Computed values

| Crystal | Symmetry | Method | Result |
|---|---|---|---|
| Ag3Ga2 | Pnma | r²SCAN | avg. Bader vol. (Ag) 18.5 Å³; avg. Bader vol. (Ga) 16.3 Å³ |
| Hf3MoB4 | Pm | r²SCAN | avg. Bader vol. (Hf) 12.9 Å³; avg. Bader vol. (Mo) 15.6 Å³; avg. Bader vol. (B) 10.7 Å³ |